Task: estimate the DFT-PBEsol result for ZrPbO4 (I4_1/a).
Answer: elastic modulus C13 94.77 GPa, elastic modulus C33 255.8 GPa, elastic modulus C44 29.70 GPa, isotropic Poisson ratio (VRH) 0.395, aggregate compressional wave velocity VP 5.167 km s⁻¹ and transverse elastic wave velocity in the polycrystal 2.156 km s⁻¹

Q: What does DFT-HSE06 give for Nb2MoCo (Fm-3m)?
A: The density of states within about 0.2 eV of the Fermi energy is 0.500 states/eV per atom, the spin polarisation of the electronic states near the Fermi level is 38.97 % and the max. atomic spin moment ms is 1.815 μ_B.

Q: What does N12 give for Ti3Ga5 (Pmmm)?
A: The density of states within about 0.4 eV of the Fermi energy is 0.550 states/eV per atom.

Task: estimate the DFT-HSE06 result for a neutral Hf vacancy (site 2 of 2) in Hf4VC5 (R-3m) (30-atom cell, from the pure elements) (remark: doubtful: it includes the strain energy of another functional's geometry).
Answer: E_f 9.0 eV

Task: estimate the DFT-PBEsol result for substitutional N on the O site (N_O) in BaW4O12 (Im-3m) (1 in 24) (remark: doubtful).
Answer: substitution energy E_sub 3.6 eV

Q: What does DFT-r2SCAN give for substitutional Sr on the Rb site (Sr_Rb) in RbNaMg2P2 (P4mm) (1 in 8)?
A: The substitution energy E_sub is 0.2 eV.

Q: What does GAM give for Zr4Rh4Sb3As (P-43m)?
A: The cell volume per atom is 21 A^3/atom.

Task: estimate the PET-OMat-S (machine-learned potential) result for Ti4AgZn (P4/mmm).
Answer: bulk elastic modulus 104 GPa

Task: estimate the DFT-PBEsol result for the (001) surface of Y5Bi4S (I4/m) (12.3 Å film).
Answer: work function φ 3.7 eV

Task: estimate the DFT-HSE06 result for Sc4CNSe2 (P2/m).
Answer: density of states within about 0.4 eV of the Fermi energy 0.237 states/eV per atom

Task: estimate the HISS result for a (110) slab of Zr3AlN (about 10 Å thick, with Zn for the outermost Al).
Answer: work function φ 3.2 eV

Q: What does DFT-r2SCAN give for the (001) surface of Ti5In6 (Immm) (6.6 Å film)?
A: The computed band gap Eg is 0.0 eV.